Calculated properties

We ran rev-vdW-DF2 on the reaction Al(N(CH3)2)3I* → Al(N(CH3)2)2I* + N(CH3)2* on Al/Cu-terminated η2-CuAl(001) (axes b < c < a) (remark: DFT didn't follow the whole path) and found that its r(Al···N) of the scissile bond in the transition structure is 2.04 Å, its magnitude of the TS imaginary frequency with the slab atoms held fixed is 20 cm⁻¹, its q_ads(TS), net Bader charge is -0.99 e and its ZPE(TS) − ZPE(reactant state) is -0.07 eV.

We ran rev-vdW-DF2 on the reaction Al(N(CH3)2)* → Al* + N(CH3)2* on Al/Rh-terminated RhAl(110) precovered with 4.0 Cl per nm² (1.01 nm² of surface per periodic cell) (remark: the barrier may be too high, as the path starts above the reactants' lowest state; the layer rearranges into a higher form than its reference, and a lower one may exist) and found that its r(Al···N) of the scissile bond in the transition structure is 2.69 Å, its magnitude of the TS imaginary frequency with the slab atoms held fixed is 176 cm⁻¹, its q_ads(TS), net Bader charge is 0.45 e and its ZPE(TS) − ZPE(reactant state) is -0.03 eV.